DFT results

## hexagonal NbAl5 [P6322], +1.6% uniaxial strain along [0001]
optB88-vdW results
remark: doubtful: the average over energy may be far from the value at the Fermi level itself, and can even change the other way
electronic density of states near the Fermi level (within about 0.4 eV): 0.511 states/eV per atom

## trigonal Sn7Ge3C2 [P3m1]
GGA-PBE results
electronic density of states near the Fermi level (within about 0.4 eV): 0.285 states/eV per atom